Computed values

gaseous V(O)Me (name: methyloxovanadium) was studied in binary-encounter-Bethe (BEB) theory on G0W0 levels//ωB97X-D3(BJ) (remark: not checked against measurements), where its total electron-impact ionization cross section at 70 eV equals 9.48 Å², its total electron-impact ionization cross section at 100 eV equals 9.38 Å², its total electron-impact ionization cross section at 200 eV equals 7.74 Å², its total electron-impact ionization cross section at 500 eV equals 4.72 Å² and its total electron-impact ionization cross section at 1000 eV equals 2.91 Å².
A Be substitutional on Sn in rutile SnO$_2$ (orientational average, Be in an off-center position, net defect charge -2, free-carrier scattering omitted) was studied in HSE06 (partly with r2SCAN force constants) + T-matrix and Boltzmann transport (remark: the same calculation in r2SCAN missed its lab check on dopants that give free carriers; the defect's scattering is probably a little low), where its defect concentration for a 10% reduction in lattice thermal conductivity at room temperature equals 1.2e+19 cm^-3 and its defect concentration for a 50% reduction in lattice thermal conductivity at room temperature equals 1.7e+20 cm^-3.
polar o-ZrO$_2$ with 12.5% of the cations replaced by Gd and 3.12% of the O sites left vacant as compensation (epitaxial constraint: polar phase (001), biaxial strain -2%, orientation of lowest energy for this phase, 1 SQS, Zr$_{28}$Gd$_4$O$_{62}$) was studied in r2SCAN+rVV10, where its CN_eff(Gd) equals 6.9, its d$_{mean}$(Gd), bond length equals 2.324 angstrom, its CN_eff(Zr) equals 6.5, its d$_{mean}$(Zr), bond length equals 2.132 angstrom, its CN_eff(O) equals 3.3 and its d$_{mean}$(O), bond length equals 2.145 angstrom.
The reaction W* + CO(g) → W(CO)(g) at the added W atom (originally bonded to 4 W) on W(110) with a single adatom (1.77 nm² surface cell) was studied in r2SCAN+rVV10 (remark: not checked against measurements), where its overall reaction energy per removed atom equals 5.83 eV.
Within r2SCAN + Kubo-Greenwood on PBEsol geometries, randomly distributed Rh_Al substitutional defects in ScAl$_3$ [Pm$\bar{3}$m] (mean over directions with stationary atoms, defect-to-lattice-site ratio 2.9:100, or 4% of the aluminum positions) is found to have a ρ$_{res}$ of 47.2 μΩ cm and a residual resistivity per unit defect concentration of 16 μΩ cm per % of sites.
An O atom (bonded to 3 Ga and 1 Zn at 1.90 to 2.12 Å) in amorphous Ga-Zn mixed oxide with a molar Ga-to-Zn ratio of 1:1 (quenched structure 4, no defects) was studied in HSE06 on r2SCAN geometries (remark: such values missed their lab check; a learned potential made the glass), where its ¹⁷O quadrupole coupling C_Q (eQV_zz/h) equals 3.16 MHz.
Within r2SCAN+rVV10, SiH2I2 adsorbed on a free monolayer of WSe2 (coverage 0.66 per nm², intact) is found to have an adsorbate charge state from Bader charge analysis (net charge, electron gain negative) of 0.02 e and a shift in the local vacuum level above the surface upon adsorption of -0.08 eV.
Within HSE, V_O with added H near the a-Al$_2$O$_3$/a-SiO$_2$ interface (distance from interface 1 into the amorphous Al$_2$O$_3$: 5.2 Å) (remark: one site in one model; includes a wider rearrangement of the stack; a lower structure may be missing; the passivant doesn't stay bonded at the defect; its depth differs with its charge; not checked against measurements) is found to have a binding energy of H relative to a free H atom (positive if bound), Fermi level at the VBM of amorphous Al$_2$O$_3$ of 6.01 eV and a detachment energy of hydrogen as a free atom when the Fermi level lies at midgap of amorphous Al$_2$O$_3$ of 3.29 eV.
An O vacancy defect next to a N substitutional on O in wurtzite ZnO [P6$_3$mc] (charge +1, Cs symmetry, local vibrational mode: the 3rd highest of 3 found about its light atoms, mostly of atoms other than the defect's N, in a phonon gap) was studied in HSE06 at r2SCAN's lattice (remark: its lab check passed, but had no case like this), where its ω$_{harm}$ equals 284 cm⁻¹.
Within RPBE//r2SCAN+rVV10, the ligand transfer F* + NbCl5 → Cl* + NbFCl4, which hands Cl to a top Ga atom (originally bonded to 5 F) on GaF3(01-12) at its fivefold site (2.01 nm² cell) (remark: not checked against measurements; the ligand ends on another atom) is found to have an energy of the separated products relative to the separated reactants of -0.38 eV.
Within HSE06//r2SCAN+rVV10, diamond(100)-(2×1), with one H on each dimer atom, after replacing 15.8 H per nm² by F (1.01 nm² surface cell) (remark: r2SCAN+rVV10 missed its lab check on level shifts) is found to have a vacuum level shift relative to the unmodified surface, referenced to the electrostatic potential deep in the slab of 4.40 eV.
C on O's site next to Sr on Hf's site in HfZrO4 [Pc] (polar orthorhombic phase, Hf and Zr in alternate (001) planes, charge -1, spin 1/2, on the O site with 2 Hf and 1 Zr at a mean 2.11 Å, about C1 symmetry, nucleus: Sr with 7 O at 2.36 to 3.06 Å and 1 C at 2.61 Å, part of the defect, 2.61 Å from the atom with the most spin) was studied in HSE (remark: the isotropic part lacks core polarization), where its ⁸⁷Sr Fermi contact constant a equals 3.62 MHz and its axial part (A∥ − A$_{iso}$)/2 of the ⁸⁷Sr hyperfine interaction equals -0.71 MHz.